[HSE06 on r²SCAN+rVV10 geometries] polar orthorhombic (Pca21) HfO2 with Al on 12.5% of the cation sites and compensating vacancies on 3.12% of the O sites, with the dopants filling adjacent cation planes in turn, normal to the polar phase's c axis, stress-free, Hf28Al4O62 cell (remark: not checked against measurements): calculated band gap (counting any defect levels) = 5.61 eV
[rev-vdW-DF2] reaction Al(Cp)* → Al* + (Cp)* on Al-terminated Al3Ta(110) (remark: this method puts whole depositions too far uphill): reaction energy (each species adsorbed separately) = -0.14 eV
[RPBE] Si surface vacancy on CsCl-structured OsSi(110) with mixed Os–Si termination, unreconstructed surface (remark: not checked against measurements; this ideal face wouldn't be stable in equilibrium): effective formation energy (against the bulk, stoichiometric crystal at 300 °C) = 2.35 eV
[HSE06 on r²SCAN geometries] additional aluminum atom in an amorphous SiBCN matrix containing 8% hydrogen, charge state +3, EF at midgap, averaged over the lowest-energy site of each cell (remark: not checked against measurements; the glass is a bond-switching model; the guest binds to a flaw of the glass in some cells; the glass settled further in some cells): solution energy (against a free Al atom) = -3.37 eV
[DFT (PBEsol)] B3 AlAs, selenium-on-arsenic substitution, charge state +1: on-site force constant of Se (in any direction) = 7.1 eV/Å²
[HSE06 hybrid DFT] diamond cubic Si (space group Fd-3m, #227), ruthenium at an interstitial site, charge +1, spin 1/2, about D2d symmetry, nucleus: Si with 4 Si at 2.35 Å, 5.95 Å from the atom with the most spin, mean of 4 alike (remark: the isotropic part lacks core polarization): principal ²⁹Si hyperfine value (smallest in size) = -3.62 MHz, principal ²⁹Si hyperfine value (middle in size) = -3.72 MHz, principal ²⁹Si hyperfine value (largest in size) = -5.72 MHz
[r²SCAN + T-matrix and Boltzmann transport] zinc-blende CdTe (space group F-43m), Zn on Cd's site, neutral, 1e20 defects/cm³, 300 K, relaxation-time approximation (remark: this method missed its lab check; a lower structure may have been missed; this charge state may not be the stable one): phonon frequency (below which 50% of the heat is carried) = 0.70 THz, phonon mean free path (below which 50% of the heat is carried) = 170 nm
[HSE06 hybrid DFT] N on O's site in amorphous In-Ga-Zn oxide (In:Ga:Zn = 1:4:1), at an O site originally bonded to Ga at 1.85 Å, Ga at 1.91 Å, Ga at 2.01 Å, Fermi level at the conduction band minimum, against ½N2 and ½O2 (remark: a learned potential made the glass; not checked against measurements, and a related check on crystals missed; one site in one model): formation energy (charge +1) = 4.71 eV, formation energy (charge -1) = 3.49 eV
[optB86b-vdW] an antiparallel bilayer of SnSe2 on HfSe2 in AbC CbA stacking, sites lettered from the bottom, anions in capitals, strained to a common lattice (remark: not checked against measurements; sensitive to the choice of valence shells): energy relative to AbC AcB stacking = 78.17 meV per unit cell, interlayer spacing between the facing atomic planes = 3.656 Å
[optB88-vdW//rev-vdW-DF2] the reaction BF* → B* + F* on Ir(211) (remark: not checked against measurements): reaction energy (each species adsorbed separately) = 0.99 eV
[r²SCAN + harmonic transition-state theory] O vacancy near the interface of Hf0.5Zr0.5O2 on SiO2 on Si(001), 0.1 Å into the amorphous Hf0.5Zr0.5O2 from interface 2, the first interface of SiO2 with Hf0.5Zr0.5O2, total charge +1, reaction: H in the O vacancy → the vacancy + H on a nearby anion (remark: one path at one site in one model; the products have a lower arrangement; only H's modes are counted, with one too many at the saddle; no tunnelling; not checked against measurements): kinetic isotope effect on the reverse rate, hydrogen over deuterium (at 125 °C) = 2.3, kinetic isotope effect on the reverse rate, hydrogen over deuterium (at 400 °C) = 1.6
[HISS] a-In-Ga-Zn-O (In:Ga:Zn = 1:1:2) containing an O_i defect, at a site where it rests at charge 0 as a peroxide ion, with O bonded to Ga at 1.90 Å, In at 2.47 Å, and O bonded to Ga at 1.89 Å, Zn at 2.03 Å, Fermi level at the conduction band minimum, against ½O2 (remark: a learned potential made the glass; not checked against measurements, and a related check on crystals missed; one site in one model): formation energy (charge 0) = 0.90 eV
[r²SCAN+rVV10] bare Ru(0001), full inhibitor layer of (3-aminopropyl)triethoxysilane (bound by APTES → SiC9H22NO3* + ½ H2), 1.57 nm² cell, 1.3 molecules per nm²: work function = 2.60 eV
[HSE06 hybrid DFT] chromium ad-atom on a single freestanding sheet of 2H-phase MoTe2 (remark: the same atoms are lower as another defect; such sites, shapes and spins missed their lab check): Bader charge of the Cr atom (charge 0) = 0.54 e, distance from the Cr atom to its nearest neighbour, Te (charge -1) = 2.71 Å, height of the Cr atom above the sheet's outer atomic plane (charge -1) = 1.66 Å, Bader charge of the Cr atom (charge -1) = 0.63 e
[r²SCAN + Kubo-Greenwood on PBEsol geometries] amorphous W80C20, melt-quenched, atoms at rest (remark: this method missed its lab check on glasses; a learned potential made the glass): residual resistivity = 147 μΩ cm
[r²SCAN+rVV10] amorphous Al2O3 surface bearing 7.2 OH groups per nm², reaction Si(nPr)Cl3 → Si(nPr)Cl2* + Cl* (Si(nPr)Cl3 = trichloro(propyl)silane), 1.11 nm² surface unit cell (remark: this method missed its lab check on barriers; includes a surface proton's move; one patch of a glass that a learned potential made; the slab has a lower form): activation barrier (from the adsorbed state) = 0.92 eV
[HSE06 on r²SCAN+rVV10 geometries] hexagonal wurtzite AlN containing boron on 25% of cation sites, arranged as whole columns along [0001], Al36B12N48 cell at zero stress, most favorable ferroelectric switching path found without constraints in 48 formula units (remark: not checked against measurements): switching barrier = 86.7 meV per formula unit
[PW6B95-D3(BJ)//ωB97X-D3(BJ)] gas-phase reaction Si(CH3)3(OCH3) + Si(NH2)(OSiH3)3 → Si(CH3)3(NH2) + Si(OCH3)(OSiH3)3, second reactant: a molecular model of an amino group on oxide; surface modeled: silicon oxynitride (remark: not checked against measurements): activation enthalpy at 298 K (from separated reactants, singlet path) = 69.4 kJ/mol
[scalar-relativistic ωB97M-V] two-atom system of uncharged Be and Cs in free space, ΔE = E_pair − ΣE_atom, lowest electronic state identified (remark: not checked against measurements): interaction energy (0.9 Å apart) = 87.53 eV, interaction energy (1 Å apart) = 61.59 eV, interaction energy (1.1 Å apart) = 43.61 eV, interaction energy (1.2 Å apart) = 30.84 eV, interaction energy (1.3 Å apart) = 21.83 eV, interaction energy (1.4 Å apart) = 15.57 eV
[r²SCAN+rVV10] a-SiBCN containing 8 at.% H (Si28B24N54C8H10 cell), reaction B-C + H2 → B-H + H-C of one molecule with one B-C bond, at one 1.64 Å bond picked for a low transition state, with the attacked B bonded to 1 N and 2 C, and the leaving C to 2 B and 2 Si at angles of 91°, 117° and 121° to the bond, at the transition state (remark: the glass is a bond-switching model; other bonds change too): imaginary wavenumber with the rest of the glass held still = 933 cm-1, distance from the attacked B to the leaving C = 1.95 Å, distance from the attacked B to the molecule's attacking H = 1.31 Å, distance from the molecule's attacking H to the transferred H = 0.99 Å, distance from the leaving C to the transferred H = 1.64 Å
[CCSD(T)//ωB97X-D3(BJ)] dissociation of an isolated SiCl2(OH2) molecule into SiCl(OH2) and Cl⁻ upon capture of a free electron (remark: not checked against measurements): thermochemical threshold energy at 0 K = 0.91 eV
[r2SCAN meta-GGA] Ti2AlC (space group P63/mmc), B trapped at a vacancy of C, B next to 6 Ti: vibrational energy ħω of B in the fixed host (lowest of three modes) = 71 meV, vibrational energy ħω of B in the fixed host (middle of three modes) = 83 meV, vibrational energy ħω of B in the fixed host (highest of three modes) = 83 meV
[DFT (PBEsol)] rutile TiO2 with 2 Ga for Ti and 1 O vacancy in 8 formula units, lowest arrangement found, (110) film clamped to the lattice of MoO2, space group P1, the ideal rutile cell's axes a ≤ b (remark: the same calculation in PBEsol on the r2SCAN+rVV10 structure missed its lab check; for one orientation of the dopants): optical permittivity along a = 5.46, optical permittivity along b = 5.45, optical permittivity along c = 6.50
[CCSD(T)//ωB97X-D3(BJ)] gas-phase dissociation SiEt → Si + C2H5 (remark: not checked against measurements): bond dissociation energy at 0 K = 2.77 eV
[PBE0-D3(BJ)//ωB97X-D3(BJ)] gaseous WCl5(OH2)⁻, triplet, anion of: aquapentachlorotungsten (remark: the singlet is spin-contaminated, so the true gap is probably about twice this): electronic energy of the singlet relative to the triplet = 0.33 eV
[r²SCAN+rVV10] OSG (SiCOH) with a Si-CH2-Si to Si-O-Si ratio of 1:3 (Si32C16O48H32 cell), one CH4 molecule, saddle-point configuration at the bottleneck of a single glass model, ring made of 11 Si, 5 C and 6 O, centered 1.43 Å from the nearest atom of the undeformed glass, closest gas–glass pair H–H at 1.79 Å (remark: the glass is a bond-switching model): harmonic wavenumber of the guest with the glass held still (13th highest mode) = 240 cm-1, harmonic wavenumber of the guest with the glass held still (14th highest mode) = 130 cm-1
[RPBE//rev-vdW-DF2] the reaction (Cp)* + O* → cyclo[CCHCHCHCH]* + OH* on Mo(110) (remark: not checked against measurements): reaction energy (each species adsorbed separately) = 0.83 eV
[scalar-relativistic r²SCAN] an isolated pair of neutral Tc and Sb atoms, lowest electronic state found, classical scattering by the repulsive part of the potential, Sb striking Tc at rest, by laboratory energy (remark: not checked against measurements): nuclear stopping cross section (at 224 eV) = 599 eV Å², nuclear stopping cross section (at 673 eV) = 1140 eV Å², nuclear stopping cross section (at 2244 eV) = 2110 eV Å², nuclear stopping cross section (at 6731 eV) = 3450 eV Å²
[r²SCAN+rVV10] aminated monoclinic HfO2(001) (3.8 bridging NH2/nm², 3.8 bridging OH/nm²) after adsorption of 7.6 HCl/nm², surface unit cell of 1.05 nm² (remark: a rebuilt layer, which a real surface needn't reach; from a provisional projection; the starting surface has a lower form): mean Cl-Hf ICOHP (added Cl bonded to 1 Hf) = -2.34 eV, mean Cl-Hf bond order ICOBI (added Cl bonded to 1 Hf) = 0.36
[ωB97X-D3(BJ)] transition state of the gas-phase reaction HF + SiH3OSiOSiH3 → SiHF(OSiH3)2, singlet path; second reactant: a molecular model of a twofold Si, which is a silylene; surface modeled: silica: H-F distance (breaking bond) = 1.18 Å, H-F Mayer bond order (breaking bond) = 0.43, H-Si distance (forming bond) = 1.65 Å, H-Si Mayer bond order (forming bond) = 0.56, Si-F distance (forming bond) = 2.00 Å, Si-F Mayer bond order (forming bond) = 0.44
[r²SCAN-D4//ωB97X-D3(BJ)] gas-phase dissociation AlMe(PH3) → Al(PH3) + CH3 (remark: not checked against measurements): bond dissociation energy at 0 K = 2.49 eV
[r²SCAN + Boltzmann transport with a constant relaxation time] Mg2Ga (space group P-62c, #190), at the r2SCAN equilibrium geometry (remark: this method missed its lab check on Hall coefficients for a constant mean free path): ordinary weak-field Hall coefficient at 295 K (negative if electron-like) (field along a) = 1.77 ×10⁻¹⁰ m³/C, ordinary weak-field Hall coefficient at 295 K (negative if electron-like) (field along c) = 4.53 ×10⁻¹⁰ m³/C, ordinary weak-field Hall coefficient at 295 K (negative if electron-like) (averaged over directions) = 2.69 ×10⁻¹⁰ m³/C